Simulation summary

Ca incorporated on the Al sublattice in w-AlN (total magnetization (μB): 1 for q = 0, 0 for q = -1) was studied in hybrid DFT (HSE06), where its (0/−) charge transition level above the VBM equals 1.02 eV and its (0/−) charge transition level below the CBM equals 4.58 eV.
Within hybrid DFT (HSE06), a Sn substitutional next to a vacancy in diamond cubic Si in Fd$\bar{3}$m (total magnetization (μB): 1 for q = -1, 0 for q = -2) (remark: it has rearranged away from the named sites) is found to have a (−/2−) charge transition level above the VBM of 0.94 eV and a (−/2−) charge transition level below the CBM of 0.20 eV.
the Li adatom defect in free-standing monolayer MoSe$_2$ (2H phase) was studied in r²SCAN+rVV10 + SOC (remark: a carrier spreads over the cell; such values missed their lab check), where its (+/0) charge transition level above the VBM equals 1.09 eV, its (+/0) charge transition level below the CBM equals 0.37 eV and its ε(+1/0) − E$_{vac}$ equals -4.39 eV.
Within r²SCAN+rVV10 with HSE06 band edges, Ni incorporated on the Mo sublattice in 3R-MoS$_2$ in R3m (remark: less sure for a partly filled d or f shell; this method missed its lab check) is found to have a (0/−) charge transition level above the VBM of 0.58 eV and a (0/−) charge transition level below the CBM of 0.85 eV.
Within DD-RSH-CAM, Hf incorporated on the C sublattice in 3C-SiC in F$\bar{4}$3m (remark: spin-orbit coupling matters here, and is left out; less sure for a partly filled d or f shell; a charge may not be stable) is found to have a (+/0) charge transition level above the VBM of 1.81 eV and a (+/0) charge transition level below the CBM of 0.64 eV.
Within r²SCAN+rVV10 + SOC, mixed W/Se divacancy in a suspended 2H-WSe$_2$ monolayer (remark: such values missed their lab check) is found to have a (−/2−) charge transition level above the VBM of 1.61 eV, a (−/2−) charge transition level below the CBM of -0.19 eV and an ε(-1/-2) − E$_{vac}$ of -3.48 eV.
Cr_N in free-standing monolayer h-BN was studied in rev-vdW-DF2 (remark: such values missed their lab check), where its (2+/+) charge transition level above the VBM equals -1.75 eV, its ε(+2/+1) − E$_{vac}$ equals -7.72 eV, its (+/0) charge transition level above the VBM equals 0.64 eV, its ε(+1/0) − E$_{vac}$ equals -5.33 eV, its (0/−) charge transition level above the VBM equals 3.49 eV and its ε(0/-1) − E$_{vac}$ equals -2.49 eV.
Mn incorporated on the Zr sublattice in t-ZrO$_2$ was studied in hybrid DFT (HSE06) (remark: less sure for a partly filled d or f shell; the host's gap may be too narrow; this method missed its lab check), where its (2+/+) charge transition level above the VBM equals 0.62 eV, its (2+/+) charge transition level below the CBM equals 5.12 eV, its (+/0) charge transition level above the VBM equals 0.92 eV, its (+/0) charge transition level below the CBM equals 4.82 eV, its (0/−) charge transition level above the VBM equals 2.04 eV and its (0/−) charge transition level below the CBM equals 3.69 eV.
Within r²SCAN+rVV10, S vacancy in freestanding monolayer 2H-WS$_2$ (remark: such values missed their lab check) is found to have a (0/−) charge transition level above the VBM of 1.81 eV, a (0/−) charge transition level below the CBM of 0.16 eV and an ε(0/-1) − E$_{vac}$ of -4.14 eV.
O at an interstitial site in zinc-blende AlP in F$\bar{4}$3m was studied in DD-RSH-CAM (remark: a lower state may be missing; this method missed its lab check), where its (0/2−) charge transition level above the VBM equals 1.89 eV and its (0/2−) charge transition level below the CBM equals 0.60 eV.
Within DD-r²SCAN, Li incorporated on the Ga sublattice next to H at an interstitial site in α-GaN (total magnetization (μB): 1 for q = 0, 0 for q = -1) is found to have a (0/−) charge transition level above the VBM of 0.83 eV and a (0/−) charge transition level below the CBM of 2.86 eV.
P incorporated on the O sublattice in B-Ta$_2$O$_5$ (8f Wyckoff site, 2 Ta neighbours, mean distance 1.92 Å) was studied in hybrid DFT (HSE06) (remark: the host's gap is unsure; not checked against measurements), where its (5+/3+) charge transition level above the VBM equals 3.24 eV, its (5+/3+) charge transition level below the CBM equals 1.52 eV, its (3+/−) charge transition level above the VBM equals 3.80 eV and its (3+/−) charge transition level below the CBM equals 0.96 eV.
Within hybrid DFT (HSE06), oxygen interstitial (O_i) in a-In-Ga-Zn-O with In:Ga:Zn = 5:1:6 (at a site where it rests at charge 0 as a peroxide ion, with O bonded to Zn at 2.05 Å, Zn at 2.16 Å, In at 2.22 Å, and O bonded to Zn at 1.94 Å, Zn at 2.24 Å, In at 2.32 Å, Zn at 2.46 Å) (remark: a learned potential made the glass; not checked against measurements, and a related check on crystals missed; one site in one model) is found to have a (0/2−) charge transition level above the VBM of 1.42 eV.
Within hybrid DFT (HSE06), C interstitial within a freestanding 1T-HfS$_2$ monolayer (remark: the carrier is lower when delocalised; the same atoms are lower as another defect; such values missed their lab check) is found to have a (0/−) charge transition level above the VBM of 2.53 eV, a (0/−) charge transition level below the CBM of -0.35 eV and an ε(0/-1) − E$_{vac}$ of -4.53 eV.
Within DD-r²SCAN, Cr on Al's site in alpha-Al2O3 in R-3c (in its lowest form at each charge) (remark: not checked against measurements) is found to have a (+/0) charge transition level above the VBM of 2.01 eV, a rate of change with pressure of E$_T$ − E$_V$ for the (+1/0) level of 9 meV/GPa and a rate of change with pressure of E$_C$ − E$_T$ for the (+1/0) level of 41 meV/GPa.
S incorporated on the O sublattice next to a vacant O site in alpha-quartz SiO$_2$ in P3$_2$21 (N↑ − N↓ equivalent to 1 μB at q = -1 and 0 μB at q = -2, higher-lying local minimum at q = -1) was studied in DD-r²SCAN (remark: the same atoms are lower as another defect; it has rearranged away from the named sites), where its (−/2−) charge transition level above the VBM equals 9.01 eV and its (−/2−) charge transition level below the CBM equals 1.57 eV.